compound & symmetry & system & functional & remark & result \\
\hline
orthorhombic Sc$_6$Ru$_4$Ir & Imm2, No. 44 & - & DFT (r2SCAN) & - & average bond length from Ru to its 8 closest atoms 2.760 Å \\
monoclinic AgZnCdGaTe$_4$ & Pm, No. 6 & - & DFT (PBEsol) & - & heat of formation -0.26 eV atom⁻¹ \\
monoclinic NbW$_2$Mo$_8$ & C2/m, No. 12 & - & hybrid DFT (HSE06) & - & N(E) within ~0.4 eV of E$_F$ 0.409 states/eV per atom \\
tetragonal TiTa$_2$Mo$_5$ & I4/mmm, No. 139 & neutral Ti-on-Ta antisite, 32-atom supercell, referenced to the pure elements & r2SCAN+SOC & doubtful: it includes the strain energy of another functional's geometry & formation energy E$_f$ 0.31 eV \\
tetragonal RhPtCu$_4$ & P4/mmm, No. 123 & - & PET-MAD-S 1.6 (machine-learned potential) & - & mean atomic volume 12.6 Å3/atom \\
cubic Nb$_2$CrMn & Fm$\bar{3}$m, No. 225 & - & DFT-LDA & - & calculated bandgap 0.00 eV \\
monoclinic Rb$_3$LuF$_6$(010) surface & C2/m, No. 12 & 13.1 Å thick film & DFT (r2SCAN) & - & CBM depth below vacuum 1.22 eV \\
trigonal Nb$_3$Fe$_7$CoAl & P3m1, No. 156 & neutral Nb vacancy (next to 12 Fe and 4 Nb), 36-atom supercell, referenced to the pure elements & DFT (r2SCAN) & not the ground state & formation energy E$_f$ 3.06 eV \\
CsRb2MgBr5 & Immm & (100) surface, 10.5 Å film & DFT (r2SCAN) & - & CBM depth below vacuum 1.41 eV \\
triclinic MgGa$_2$S$_2$Se$_2$ & P1, No. 1 & - & DFT (PBEsol) & - & mean atomic volume 23.4 Å3/atom \\
rhombohedral YInSe$_2$(11$\bar{2}$0) surface & R3m, No. 160 & 8.1 Å thick film & MACE-MPA-0 (machine-learned potential) & - & surface energy γ 0.51 J/m² \\
triclinic AgAlClBr$_3$ & P1, No. 1 & - & HSEsol & - & calculated bandgap 4.57 eV \\